DFT results

LiC in Immm, #71, substitutional Ca on the Li site, (001)-oriented, in-plane biaxial strain of -1%, 1 of 32 sites doped; SevenNet-0 (machine-learned potential); ΔE_sub -0.79 eV
Ni3CoSi4 in R3, #146, substitutional Ga on the Si site (next to 1 Co, 6 Ni and 6 Si), 1 out of 16; r2SCAN; ΔE_sub -0.23 eV
chalcopyrite CuBS2, substitutional Si on the B site, 1 out of 8; PBE (remark: doubtful: it includes the strain energy of another functional's geometry); ΔE_sub 1.72 eV
NiCoTi2Si8 in Cmmm, #65, substitutional Zr on the Ti site, 1 out of 4; r2SCAN (remark: doubtful: it includes the strain energy of another functional's geometry); ΔE_sub -0.03 eV